Calculations on PrZn<sub>3</sub>MnN<sub>4</sub> (#87) with r2SCAN meta-GGA yield an E<sub>form</sub> of -0.44 eV/atom. Calculations on Lu<sub>4</sub>FeCo<sub>3</sub>C<sub>4</sub> (#115) (double counting: fixed, bands: r2scan, kelvin: 600) with r²SCAN+DMFT at 600 K with a fixed double counting yield a magnetic-ion contribution to the states at the poorer edge of the DMFT gap (0 if there is no gap or a wide band sets it) of 0.00 %. With r²SCAN+U, we obtain for NiW<sub>2</sub>O<sub>6</sub> (#60) an E<sub>form</sub> of -1.93 eV/atom. With HSE06 hybrid DFT, we obtain for B<sub>3</sub>NO<sub>6</sub> (#1) a computed smallest valence-to-conduction band separation at the same k-point of 3.03 eV.